Simulation summary

otherwise H-covered Si(001)-(2×1) with SB steps (rebonded), reaction C2H2(g) → C2H2* (addition to dangling bonds; one C atom bonds to each site) at the two atoms of the upper terrace's last dimer (bare Si and bare Si), surface supercell of 4.73 nm² | rev-vdW-DF2//r2SCAN+rVV10 (remark: r2SCAN+rVV10 missed its lab check on barriers; its electronic state is in doubt) | activation barrier (from the adsorbed state): -0.13 eV | transition-state energy (relative to the separated reactants): -0.64 eV | reverse barrier: 2.24 eV | overall barrier (largest rise from any state to a later one): 0.00 eV
amorphous SiO₂ surface with an OH density of 4.1 nm⁻², reaction O-H* + O-AlEt2* → (O)2AlEt* + C2H6 (later ligand exchange; following O-H* + AlEt3 → O-AlEt2* + C2H6; the grafted Al is bonded to one O and one OH of the surface), surface supercell of 1.45 nm² | HSE06-D3(BJ)//r2SCAN+rVV10 (remark: r2SCAN+rVV10 missed its lab check on barriers; a higher saddle may lie on the way; one patch of a glass that a learned potential made) | activation barrier: 0.56 eV | reverse barrier (from the adsorbed products): 1.69 eV
amorphous Si3N4 with 4.3 NH2 and 4.3 NH per nm², reaction N-H* + SiHCl3 → N-SiCl3* + H2, 1.16 nm² cell | ωB97M-V//r2SCAN+rVV10 (remark: r2SCAN+rVV10 missed its lab check on barriers; includes a surface proton's move; its edge-sharing tetrahedra may be unusually reactive; one patch of a glass that a learned potential made; other bonds change too; the slab has a lower form) | activation barrier (from the adsorbed state): 1.09 eV
otherwise clean Si0.5Ge0.5(001)-2×1, strained to the lattice of Si (−2.0%), reaction H* + H* → H2(g) (recombinative desorption) at neighbouring atoms of two dimers in one row (Si-H and Ge-H), 2.36 nm² cell | r2SCAN+rVV10 (remark: this method missed its lab check on barriers; a higher saddle may lie on the way; one random arrangement of the alloy) | activation barrier: 2.36 eV | reverse barrier (from the adsorbed products): 0.80 eV